{"formula": "Li1 S1 Si7", "sg": "P-3m1, trigonal", "case": "carriers: electrons", "xc": "a calculation of masses (PBEsol's bands fitted to HSE06's, without spin-orbit coupling)", "HSE06 electron effective mass along the lightest direction [m0]": 0.25, "HSE06 electron effective mass along the heaviest direction [m0]": 14.2, "conduction-band DOS effective mass from HSE06 [m0]": 2.07, "assured m*_DOS,e (HSE06) [m0]": 2.07, "n-type Fermi surface complexity factor N_v*K* from HSE06": 13.5, "assured HSE06 conduction-band complexity factor": 13.5}